DFT results

C40 Si2Ta, (0001) surface, 10.9 Å film / PBE / DOS near EF (about ±0.2 eV): 0.708 states/eV per atom
MoSi2, (001)-cut slab, about 8 Å thick / PBE (remark: doubtful) / DOS near EF (about ±0.2 eV): 0.465 states/eV per atom
orthorhombic Ge2Pt (Pnnm), (010) surface, 15.5 Å film / PBE / DOS near EF (about ±0.2 eV): 0.454 states/eV per atom
trigonal AgCu2 (P-3m1) / LDA / DOS near EF (about ±0.2 eV): 0.291 states/eV per atom / average Fermi velocity: 11.24 10⁵ m/s
tetragonal Pt2Si2Th (P4/nmm) / r²SCAN / DOS near EF (about ±0.2 eV): 0.302 states/eV per atom
C40 NbSi2, (0001) surface, 6.6 Å film / PBE / DOS near EF (about ±0.2 eV): 0.876 states/eV per atom
hexagonal AgNi (P-6m2), (11-20) surface, 8.1 Å film / r²SCAN (remark: doubtful) / DOS near EF (about ±0.2 eV): 0.813 states/eV per atom
tetragonal CuSi2Zr (P4/nmm), (100) surface, 5.5 Å film / r²SCAN / DOS near EF (about ±0.2 eV): 0.520 states/eV per atom
Zr3RhCu2 (Cmmm) / PBEsol / DOS near EF (about ±0.2 eV): 0.879 states/eV per atom
monoclinic IrRh5 (C2/m), (100) surface, 13.3 Å film / RPBE / DOS near EF (about ±0.2 eV): 1.442 states/eV per atom
trigonal CuPtSn2 (P-3m1) / PBEsol / DOS near EF (about ±0.2 eV): 0.349 states/eV per atom / average Fermi velocity: 9.360 10⁵ m/s
orthorhombic MoP2 (Cmc2_1), (100) surface, 9.4 Å film / PBEsol / DOS near EF (about ±0.2 eV): 0.582 states/eV per atom
AgInTe2 (R3m) / PBE / DOS near EF (about ±0.2 eV): 0.195 states/eV per atom
TiNiGe2 (Pmn21) / LDA / DOS near EF (about ±0.2 eV): 0.470 states/eV per atom
FeTe2, (010)-cut slab, about 9 Å thick, with S for the outermost Te / PBEsol / DOS near EF (about ±0.2 eV): 0.678 states/eV per atom / spin polarization near EF: -7.65 % / largest local magnetic moment (spin contribution): 0.252 Bohr magnetons
Cu2As (P4/nmm), (100) surface, 3.7 Å film / r2SCAN+rVV10 / DOS near EF (about ±0.2 eV): 0.765 states/eV per atom
HfCoNiSi2 (I-4m2), (100) surface, 7.4 Å film / PBE / DOS near EF (about ±0.2 eV): 0.728 states/eV per atom
tetragonal N5Nb2Ti3 (I4/mmm), (110) surface, 4.3 Å film / PBEsol / DOS near EF (about ±0.2 eV): 0.614 states/eV per atom
monoclinic Si2TiZr (P2_1/m), (010) surface, 7.4 Å film / PBEsol / DOS near EF (about ±0.2 eV): 0.599 states/eV per atom
ScAu2In (Fm-3m), (110) surface, 9.5 Å film / r2SCAN+rVV10 / DOS near EF (about ±0.2 eV): 0.551 states/eV per atom
trigonal Al2GaSiSr (P-3m1), (11-20) surface, 6.3 Å film / r²SCAN / DOS near EF (about ±0.2 eV): 0.209 states/eV per atom
orthorhombic NiSi (Pnma), (001) surface, 5.5 Å film / RPBE / DOS near EF (about ±0.2 eV): 0.582 states/eV per atom
FeB-type YNi (Pnma), (010) surface, 4.1 Å film / PBE (remark: doubtful) / DOS near EF (about ±0.2 eV): 0.492 states/eV per atom
fcc Sn, (111) surface, 11.2 Å film / r²SCAN / DOS near EF (about ±0.2 eV): 0.523 states/eV per atom